Simulation summary

Task: estimate the r2SCAN+rVV10 result for polar orthorhombic (Pca21) ZrO2 with Gd on 6.25% of the cation sites and F on 3.12% of the anion sites (stress-free, one quasi-random Zr30Gd2O62F2 cell, uniform polarization reversal with the polar and spacer layers swapping roles) (remark: not checked against measurements).
Answer: ferroelectric switching energy barrier 49.0 meV per formula unit, E_reversed − E_initial (dopants fixed in place) 30.2 meV per formula unit and half the switched polarization along c 49.7 μC/cm2

Task: estimate the HSE06 on r2SCAN+rVV10 geometries result for Zn-Si co-doped wurtzite AlN with 4.17% Zn and 4.17% Si on the cation sites (stress-free, one quasi-random Al44Zn2Si2N48 cell, uniform polarization reversal through the layered hexagonal structure) (remark: not checked against measurements).
Answer: ferroelectric switching energy barrier 249.7 meV per formula unit

Task: estimate the LDA result for barium-doped ZrO2 in the polar Pca2_1 phase, Ba on 3.12% of cation sites with compensating V_O on 1.56% of O sites ((001) film at -1% biaxial strain, one quasi-random Zr31BaO63 cell, uniform polarization reversal with oxygen crossing the cation planes, through Pbcm) (remark: not checked against measurements).
Answer: ferroelectric switching energy barrier 124.2 meV per formula unit, E_reversed − E_initial (dopants fixed in place) -0.1 meV per formula unit and half the switched polarization along c 62.8 μC/cm2

Task: estimate the HSE06 on r2SCAN+rVV10 geometries result for wurtzite Al0.67Sc0.33N with Ga on 8.33% of the cation sites ((0001) film at +3% biaxial strain, one quasi-random Al28Sc16Ga4N48 cell, lowest unconstrained path found for polarization reversal in 48 formula units) (remark: not checked against measurements).
Answer: ferroelectric switching energy barrier 45.1 meV per formula unit

Q: What does r²SCAN give for wurtzite GaN with Ti on 12.5% of the cation sites and compensating vacancies on 4.17% of the cation sites (stress-free, one quasi-random Ga40Ti6N48 cell, uniform polarization reversal through the layered hexagonal structure) (remark: not checked against measurements)?
A: The ferroelectric switching energy barrier is 343.9 meV per formula unit, the E_reversed − E_initial (dopants fixed in place) is 21.6 meV per formula unit and the half the switched polarization along c is 131.1 μC/cm2.

Q: What does r2SCAN+rVV10 give for polar orthorhombic (Pca21) ZrO2 with Sn on 25% of the cation sites (stress-free, one quasi-random Zr24Sn8O64 cell, uniform polarization reversal with oxygen crossing the cation planes, through Pbcm) (remark: not checked against measurements)?
A: The ferroelectric switching energy barrier is 139.2 meV per formula unit, the E_reversed − E_initial (dopants fixed in place) is 1.5 meV per formula unit and the half the switched polarization along c is 80.4 μC/cm2.

Q: What does GGA-PBEsol give for wurtzite AlN with La on 8.33% of the cation sites (stress-free, one quasi-random Al44La4N48 cell, lowest unconstrained path found for polarization reversal in 48 formula units) (remark: not checked against measurements)?
A: The ferroelectric switching energy barrier is 58.1 meV per formula unit.

Q: What does GGA-PBEsol give for barium-doped HfO2 in the polar Pca2_1 phase, Ba on 3.12% of cation sites with compensating V_O on 1.56% of O sites ((001) film at +2% biaxial strain, one quasi-random Hf31BaO63 cell, lowest unconstrained path found for polarization reversal in 32 formula units) (remark: not checked against measurements; the path passes a structure below both polar states; its saddle is one of uniform reversal)?
A: The ferroelectric switching energy barrier is 19.7 meV per formula unit.

Q: What does HSE06 on r2SCAN+rVV10 geometries give for calcium-doped HfO2 in the polar Pca2_1 phase, Ca on 3.12% of cation sites with compensating V_O on 1.56% of O sites ((111) film at +2% biaxial strain, one quasi-random Hf31CaO63 cell, uniform polarization reversal with the polar and spacer layers swapping roles) (remark: not checked against measurements; may be too low, as this method's own top may lie elsewhere; another path to the same state is lower)?
A: The ferroelectric switching energy barrier is 35.3 meV per formula unit.

Task: estimate the r²SCAN result for Na-Ga co-doped wurtzite ZnO with 25% Na and 25% Ga on the cation sites (stress-free, one quasi-random Zn24Na12Ga12O48 cell, lowest unconstrained path found for polarization reversal in 48 formula units) (remark: not checked against measurements).
Answer: ferroelectric switching energy barrier 32.1 meV per formula unit

Task: estimate the HSE06 on r2SCAN+rVV10 geometries result for w-Al0.75Sc0.25N with 8.33% P on the anion sublattice (stress-free, one quasi-random Al36Sc12P4N44 cell, uniform polarization reversal through the layered hexagonal structure) (remark: not checked against measurements).
Answer: ferroelectric switching energy barrier 216.3 meV per formula unit

Q: What does r²SCAN give for wurtzite AlN with Sc on 16.7% of the cation sites ((0001) film at +2% biaxial strain, one quasi-random Al40Sc8N48 cell, uniform polarization reversal through the layered hexagonal structure) (remark: not checked against measurements)?
A: The ferroelectric switching energy barrier is 203.3 meV per formula unit and the E_reversed − E_initial (dopants fixed in place) is 0.8 meV per formula unit.

Task: estimate the r²SCAN result for Pca2₁ HfO2 with In on 3.12% and Ta on 3.12% of the cation sites (stress-free, one quasi-random Hf30InTaO64 cell, uniform polarization reversal with oxygen crossing the cation planes, through Pbcm) (remark: not checked against measurements).
Answer: ferroelectric switching energy barrier 179.4 meV per formula unit, E_reversed − E_initial (dopants fixed in place) -0.1 meV per formula unit and half the switched polarization along c 69.6 μC/cm2

Q: What does GGA-PBEsol give for HfO2 in the polar orthorhombic Pca2_1 structure with Al replacing 6.25% and Ti replacing 3.12% of the cations, charge-balanced by vacancies on 1.56% of the O sites (stress-free, one quasi-random Hf29Al2TiO63 cell, uniform polarization reversal with the polar and spacer layers swapping roles) (remark: not checked against measurements)?
A: The ferroelectric switching energy barrier is 67.6 meV per formula unit, the E_reversed − E_initial (dopants fixed in place) is 20.0 meV per formula unit and the half the switched polarization along c is 44.5 μC/cm2.

Q: What does HSE06 on r2SCAN+rVV10 geometries give for samarium-doped HfO2 in the polar Pca2_1 phase, Sm on 12.5% of cation sites with compensating V_O on 3.12% of O sites (stress-free, one quasi-random Hf28Sm4O62 cell, lowest unconstrained path found for polarization reversal in 32 formula units) (remark: not checked against measurements)?
A: The ferroelectric switching energy barrier is 44.9 meV per formula unit.

Task: estimate the LDA result for cation–anion codoped Pca2₁ ZrO2 (Ta on 12.5% of cation sites, N on 6.25% of anion sites) (stress-free, one quasi-random Zr28Ta4O60N4 cell, uniform polarization reversal with oxygen crossing the cation planes, through Pbcm) (remark: not checked against measurements).
Answer: ferroelectric switching energy barrier 124.8 meV per formula unit, E_reversed − E_initial (dopants fixed in place) 8.4 meV per formula unit and half the switched polarization along c 65.5 μC/cm2